DFT results

| Compound | Space group | Case | Theory | Remark | Surface energy [J/m²] |
|---|---|---|---|---|---|
| Nb7S8 | P3m1 | (10-11)-oriented surface | DFT (r2SCAN) | - | 0.87 |
| CuGa8(BF4)7F4 | P1 | (1-10) surface | DFT (r2SCAN) | perhaps lowered by a distortion | 0.12 |
| TiNiIr2 | P4/mmm | (212) surface, no spin | DFT (r2SCAN) | - | 2.86 |
| Pd15P2 | R-3 | (10-11) surface | r2SCAN+rVV10 | - | 1.89 |
| La2IrGa | P2_1/m | (20-1)-oriented surface | r2SCAN+rVV10 | - | 0.94 |
| YBO3 (yttrium borate) | Cmcm | (110)-oriented surface | DFT (r2SCAN) | - | 0.80 |
| KAlSb4 | Pnma | (001)-oriented surface | r2SCAN+rVV10 | may be polar | 0.57 |
| Ca7NbSi2N9 | P2_1/m | (101)-oriented surface | DFT (r2SCAN) | - | 1.04 |
| ZnNi9O10 | P-1 | (10-3) surface | r2SCAN+U | - | 1.10 |
| Ti16C5N3 | Cm | (20-1) surface | DFT (r2SCAN) | - | 2.35 |
| Lu2Cu2Sn | P4/mbm | (221)-oriented surface | DFT (r2SCAN) | - | 1.34 |
| LiGeSbO5 | Cc | (110) surface | r2SCAN+rVV10 | perhaps lowered by a distortion | 1.50 |
| Zr3Ge2 | P4/mbm | (111)-oriented surface | r2SCAN+rVV10 | - | 2.11 |
| LiPbI3 (lithium lead iodide) | R-3 | (0001)-oriented surface | r2SCAN+rVV10 | - | 0.07 |
| BaGa2Se4 | Cccm | (131)-oriented surface | r2SCAN+rVV10 | - | 0.49 |
| YMg2Cu9 | P63/mmc | (10-11) surface | DFT (r2SCAN) | - | 1.48 |
| Hg8Cd3VTe12 | P1 | (100)-oriented surface | r2SCAN+rVV10 | - | 0.34 |
| double perovskite Sr2YSbO6 | - | (001)-oriented surface | DFT (r2SCAN) | - | 1.23 |
| LaAu2Al2 | P4/nmm | (100)-oriented surface | DFT (r2SCAN) | - | 1.26 |
| FeCo2Sn3 | Pmma | (100)-oriented surface | DFT (r2SCAN) | - | 1.14 |
| C49 titanium disilicide | - | (010)-oriented surface | r2SCAN+rVV10 | - | 2.03 |
| BaPb3O4 | P-62c | (10-10)-oriented surface, alternative termination | r2SCAN+rVV10 | - | 0.68 |
| MgPd2 | Pnma | (001)-oriented surface | DFT (r2SCAN) | - | 1.51 |
| RbAlO2 (rubidium aluminate) | I-42d | (110)-oriented surface | DFT (r2SCAN) | - | 1.28 |
| Sc6Pd7Al16 | Fm-3m | (111)-oriented surface | DFT (r2SCAN) | - | 1.45 |
| In3AsS3 | Cm | (310)-oriented surface | DFT (r2SCAN) | - | 0.48 |
| Rh6CuIn5 | Cmmm | (010)-oriented surface | DFT (r2SCAN) | - | 1.41 |
| Sc3InS6 | C2/c | (001) surface | DFT (r2SCAN) | - | 0.50 |
| Cu2CdSnSeS3 | Cm | (001)-oriented surface | DFT (r2SCAN) | may be polar | 0.91 |
| Rb2Mo3O10 (rubidium trimolybdate) | C2/c | (201)-oriented surface | DFT (r2SCAN) | - | 0.30 |
| Li5TaO5 | C2/m | (001)-oriented surface | DFT (r2SCAN) | - | 0.77 |
| Sb2Se2S | Pnma | (100)-oriented surface | r2SCAN+rVV10 | - | 0.20 |